Simulation summary

compound; space group; case; method; remark; result
PtAg3; Pm-3m, No. 221; -; GGA-PBE; doubtful; density of states N(E) averaged over approximately E_F ± 0.2 eV 0.293 states/eV per atom
CaF2-type NiSi2; -; -2% equibiaxial strain in (111); PW91; -; "density of states N(E) averaged over approximately E_F ± 0.2 eV 0.303 states/eV per atom; average electron speed at the Fermi level 6.358 10⁵ m/s"
AuCu3Sb4; P2/m; -; GGA-PBE; -; density of states N(E) averaged over approximately E_F ± 0.2 eV 0.434 states/eV per atom
WReSeTe3; P3m1, No. 156; -; PBE+D3(BJ); -; density of states N(E) averaged over approximately E_F ± 0.2 eV 0.556 states/eV per atom
NbPI; P-6m2, No. 187; same cell size and shape as NbPBr; r2SCAN+rVV10; -; density of states N(E) averaged over approximately E_F ± 0.2 eV 0.335 states/eV per atom
ordered PtGe0.5Si0.5; Pmc2_1, No. 26; [100], [001] shear strain component = +2.25%; SCAN; -; density of states N(E) averaged over approximately E_F ± 0.2 eV 0.230 states/eV per atom
orthorhombic NiGe; Pnma, No. 62; +0.75% equibiaxial strain in (001); GGA-PBE; -; "density of states N(E) averaged over approximately E_F ± 0.2 eV 0.295 states/eV per atom; strain energy 1.039 meV atom⁻¹; average of the two in-plane principal stresses (tension taken as positive) 1.734 GPa"
HfRhGe; P-62m, No. 189; +2.25% equibiaxial strain in (0001); GGA-PBEsol; -; "density of states N(E) averaged over approximately E_F ± 0.2 eV 0.790 states/eV per atom; strain energy 10.43 meV atom⁻¹; average of the two in-plane principal stresses (tension taken as positive) 4.481 GPa"
Co6PtNi; P-6m2, No. 187; ε_[11-20] = -1%, uniaxial; WC; -; "density of states N(E) averaged over approximately E_F ± 0.2 eV 0.690 states/eV per atom; spin polarization near the Fermi level -50.08 %; highest spin magnetic moment among all atomic sites 1.725 μB"
LiAu2Sb2; I4/mmm, No. 139; -; GGA-PBEsol; -; density of states N(E) averaged over approximately E_F ± 0.2 eV 0.280 states/eV per atom
TaCr2; Fd-3m, No. 227; -; GGA-PBE; -; density of states N(E) averaged over approximately E_F ± 0.2 eV 0.946 states/eV per atom
ordered Ta0.2Nb0.8N; P-6m2, No. 187; -; GGA-PBEsol; -; density of states N(E) averaged over approximately E_F ± 0.2 eV 0.100 states/eV per atom
Pb3NBi; Pm-3m, No. 221; -; r²SCAN; doubtful; density of states N(E) averaged over approximately E_F ± 0.2 eV 0.469 states/eV per atom
AgIn; P4/mmm, No. 123; +1% equibiaxial strain in (110); MS2; -; "density of states N(E) averaged over approximately E_F ± 0.2 eV 0.338 states/eV per atom; average electron speed at the Fermi level 12.10 10⁵ m/s"
Ru2C3; P6_3/mmc, No. 194; -; LAK; -; density of states N(E) averaged over approximately E_F ± 0.2 eV 0.554 states/eV per atom
ScPtCdAl; F-43m, No. 216; -; r²SCAN; -; "density of states N(E) averaged over approximately E_F ± 0.2 eV 0.416 states/eV per atom; average electron speed at the Fermi level 5.438 10⁵ m/s"